At the DFT-HSE06 level, Nb₂Ni (space group C2/m) shows a D(E) averaged from about 0.4 eV below to about 0.4 eV above EF of 0.626 states/eV per atom. At the DFT-PBEsol level, Ti3C2Ge (space group P63/mmc) (+1.6% biaxial strain in the (0001) plane) shows a D(E) averaged from about 0.4 eV below to about 0.4 eV above EF of 0.320 states/eV per atom, an E_strained − E_unstrained of 7.721 meV atom⁻¹ and an average of the two in-plane principal stresses (tension taken as positive) of 6.366 GPa. At the DFT-r2SCAN level, MgZr₄Cu (space group P4/mmm) shows a D(E) averaged from about 0.4 eV below to about 0.4 eV above EF of 0.776 states/eV per atom. According to WC, WMoPt4 (space group P4/mmm) has a D(E) averaged from about 0.4 eV below to about 0.4 eV above EF of 0.708 states/eV per atom. According to MS2, TaZrN₂ (space group P6̄2m) has a D(E) averaged from about 0.4 eV below to about 0.4 eV above EF of 0.520 states/eV per atom. According to SCAN, CaCdGa3 (space group F222) has a D(E) averaged from about 0.4 eV below to about 0.4 eV above EF of 0.226 states/eV per atom. According to AM05, TaTiB₄ (space group Pmmm) (superlattice, 1/1 stacking) has a D(E) averaged from about 0.4 eV below to about 0.4 eV above EF of 0.233 states/eV per atom. At the DFT (LDA) level, Ta₃SnPb₂Se₆ (space group P6̄2m) shows a D(E) averaged from about 0.4 eV below to about 0.4 eV above EF of 0.429 states/eV per atom. According to DFT-r2SCAN, Sn₄Ge₇Si (space group P3m1) ((0001) plane strained biaxially by -2%) has a D(E) averaged from about 0.4 eV below to about 0.4 eV above EF of 0.156 states/eV per atom and an average of the two in-plane principal stresses (tension taken as positive) of -2.754 GPa. At the TASK level, Ti₂PtNiSi₂ (space group Pmn2₁) (constrained to the Ti₂PtPdSi₂ lattice) (remark: doubtful: the average over energy may be far from the value at the Fermi level itself, and can even change the other way) shows a D(E) averaged from about 0.4 eV below to about 0.4 eV above EF of 0.413 states/eV per atom. According to DFT-r2SCAN, Ba2Pt (space group R-3m) has a D(E) averaged from about 0.4 eV below to about 0.4 eV above EF of 0.617 states/eV per atom. At the DFT-r2SCAN level, Ti4MoWAl6 (space group C2/m) shows a D(E) averaged from about 0.4 eV below to about 0.4 eV above EF of 0.584 states/eV per atom. According to vdW-DF3-opt2, Ti₃NbC (space group Pm3̄m) has a D(E) averaged from about 0.4 eV below to about 0.4 eV above EF of 1.044 states/eV per atom. According to DFT-PBEsol, MgFe₂O₃ (space group C2/m) (4.5 GPa) (remark: not the ground state) has a D(E) averaged from about 0.4 eV below to about 0.4 eV above EF of 0.569 states/eV per atom, a highest Γ-point phonon frequency of the simulation cell of 506.9 cm^-1 and a largest local magnetic moment (spin contribution) of 3.289 μ_B. According to DFT-r2SCAN, WPt (space group Pmma) has a D(E) averaged from about 0.4 eV below to about 0.4 eV above EF of 0.551 states/eV per atom and a highest Γ-point phonon frequency of the simulation cell of 188.4 cm^-1. At the DFT (LDA) level, Ti₂Nb₂Ru (space group R3̄m) shows a D(E) averaged from about 0.4 eV below to about 0.4 eV above EF of 1.069 states/eV per atom. According to optB86b-vdW, Mg₂Sc₂Zn (space group I4/mmm) has a D(E) averaged from about 0.4 eV below to about 0.4 eV above EF of 0.894 states/eV per atom. At the WC level, FeSi₂ (iron disilicide) (space group P4/mmm) shows a D(E) averaged from about 0.4 eV below to about 0.4 eV above EF of 0.411 states/eV per atom. At the DFT-PBEsol level, W3Ta4Mo5 (space group Imm2) shows a D(E) averaged from about 0.4 eV below to about 0.4 eV above EF of 0.499 states/eV per atom, a Voigt–Reuss–Hill shear modulus of 113.1 GPa, a Young's modulus E in the Hill approximation of 297.4 GPa, a highest Γ-point phonon frequency of the simulation cell of 237.8 cm^-1, an enthalpy of mixing ΔH_mix from the Fm3̄m end members WMo₃ and WTa₃ of -99.01 meV atom⁻¹ and a ν (Hill average) of 0.315. According to MS1, ZrVCo (space group Imma) has a D(E) averaged from about 0.4 eV below to about 0.4 eV above EF of 0.980 states/eV per atom. According to WC, TaNb₃V₄Al₄ (space group Pmm2) has a D(E) averaged from about 0.4 eV below to about 0.4 eV above EF of 0.888 states/eV per atom. According to DFT-r2SCAN, BaSrNi2O6 (space group Fm-3m) (remark: doubtful) has a D(E) averaged from about 0.4 eV below to about 0.4 eV above EF of 0.794 states/eV per atom and a spin polarisation in the vicinity of the Fermi level of -51.59 %. At the optB88-vdW level, Ni₂PtAg₃Bi₆ (space group R3̄) ((0001) plane strained biaxially by -1%) shows a D(E) averaged from about 0.4 eV below to about 0.4 eV above EF of 0.393 states/eV per atom. According to DFT-r2SCAN, Ir4Pd (space group I4/m) has a D(E) averaged from about 0.4 eV below to about 0.4 eV above EF of 1.048 states/eV per atom and a highest Γ-point phonon frequency of the simulation cell of 211.5 cm^-1. At the DFT-PBEsol level, AgCuSn (space group Pmc2₁) shows a D(E) averaged from about 0.4 eV below to about 0.4 eV above EF of 0.335 states/eV per atom, a highest Γ-point phonon frequency of the simulation cell of 205.9 cm^-1, an isotropically averaged Drude plasma energy of 6.316 eV and a product of resistivity and electron mean free path, averaged over directions of 11.83 10⁻¹⁶ Ω m². At the DFT-HSE06 level, Co₂WSi₂ (space group Fmmm) shows a D(E) averaged from about 0.4 eV below to about 0.4 eV above EF of 0.413 states/eV per atom. According to DFT-HSE06, AlW₂Ti (space group Imm2) has a D(E) averaged from about 0.4 eV below to about 0.4 eV above EF of 0.460 states/eV per atom. At the DFT (LDA) level, Ag₃Si (space group C2/m) shows a D(E) averaged from about 0.4 eV below to about 0.4 eV above EF of 0.329 states/eV per atom. At the AM05 level, AlSnSeS (space group Ima2) shows a D(E) averaged from about 0.4 eV below to about 0.4 eV above EF of 0.295 states/eV per atom and an enthalpy of mixing ΔH_mix from the I4/mcm end members AlSnS₂ and AlSnSe₂ of -0.156 meV atom⁻¹. At the BEEF-vdW level, Au₂Cu (space group C2/m) shows a D(E) averaged from about 0.4 eV below to about 0.4 eV above EF of 0.293 states/eV per atom. At the DFT-PBEsol level, Ti₆Mn₃Al₂Tl (space group Cmmm) shows a D(E) averaged from about 0.4 eV below to about 0.4 eV above EF of 0.571 states/eV per atom, a Voigt–Reuss–Hill shear modulus of 65.22 GPa, a Young's modulus E in the Hill approximation of 170.6 GPa, a ν (Hill average) of 0.308, a longitudinal sound velocity vl (polycrystalline) of 5.947 km s⁻¹ and a transverse elastic wave velocity in the polycrystal of 3.134 km s⁻¹. According to DFT (LDA), YIn₃Sc₄Te₄ (space group I4mm) has a D(E) averaged from about 0.4 eV below to about 0.4 eV above EF of 0.928 states/eV per atom.